{"compound": "monoclinic SiO2", "space_group": "Cm, No. 8", "system": "neutral vacancy on the oxygen sublattice (site 13 of 14), 36-atom host supercell", "method": "GGA-PBE", "average nearest-neighbor outward relaxation at the defect site [Å]": -0.296, "largest atomic shift in the host crystal [Å]": 0.303}
{"compound": "rhombohedral BiRuO3", "space_group": "R3c, No. 161", "system": "neutral antisite ruthenium on the bismuth sublattice, 30-atom host supercell", "method": "GGA-PBE", "average nearest-neighbor outward relaxation at the defect site [Å]": -0.186, "largest atomic shift in the host crystal [Å]": 0.420}
{"compound": "Be2Si2As3P", "space_group": "Pm", "system": "neutral Si vacancy (next to 3 As and 1 P), 32-atom cell", "method": "GGA-PBEsol", "average nearest-neighbor outward relaxation at the defect site [Å]": -0.181, "largest atomic shift in the host crystal [Å]": 0.303}
{"compound": "Cd2SSe", "space_group": "R-3m", "system": "neutral Se vacancy, 28-atom cell", "method": "GGA-PBE", "average nearest-neighbor outward relaxation at the defect site [Å]": 0.175, "largest atomic shift in the host crystal [Å]": 0.178}
{"compound": "Hf2Ti2NbN5", "space_group": "Cm", "system": "neutral Ti-on-Hf antisite (site 2 of 2), 30-atom cell", "method": "GGA-PBEsol", "average nearest-neighbor outward relaxation at the defect site [Å]": -0.028, "largest atomic shift in the host crystal [Å]": 0.074}
{"compound": "cubic Ba2TiSnO6", "space_group": "Fm-3m, No. 225", "system": "neutral vacancy on the barium sublattice, 30-atom host supercell", "method": "LDA", "average nearest-neighbor outward relaxation at the defect site [Å]": 0.049, "largest atomic shift in the host crystal [Å]": 0.080}
{"compound": "hexagonal Hf2S", "space_group": "P63/mmc, No. 194", "system": "neutral vacancy on the sulfur sublattice, 24-atom host supercell", "method": "GGA-PBE", "average nearest-neighbor outward relaxation at the defect site [Å]": -0.081, "largest atomic shift in the host crystal [Å]": 0.083}
{"compound": "trigonal NbW2MoS8", "space_group": "P3m1, No. 156", "system": "neutral antisite molybdenum on the tungsten sublattice (site 1 of 2), 36-atom host supercell", "method": "PBE+D3(BJ)", "average nearest-neighbor outward relaxation at the defect site [Å]": 0.000, "largest atomic shift in the host crystal [Å]": 0.005}